First-principles data

At the detailed balance with unit sticking on r2SCAN+rVV10//rev-vdW-DF2 level, adsorbed WO2Br on W(110) (remark: the same calculation in rev-vdW-DF2 missed its lab check on binding energies) shows a log10 of the desorption rate constant in s⁻¹ (200 °C) of -42.4, a log10 of the desorption rate constant in s⁻¹ (300 °C) of -31.7 and a log10 of the desorption rate constant in s⁻¹ (400 °C) of -24.3.

At the detailed balance with unit sticking on rev-vdW-DF2 level, MoOCl3* on the Si-terminated hexagonal MoSi2(10-11) surface (remark: this method missed its lab check on binding energies; some starts fell apart, so it may be short-lived) shows a log10 of the desorption rate constant in s⁻¹ (200 °C) of -13.3, a log10 of the desorption rate constant in s⁻¹ (300 °C) of -7.7 and a log10 of the desorption rate constant in s⁻¹ (400 °C) of -3.7.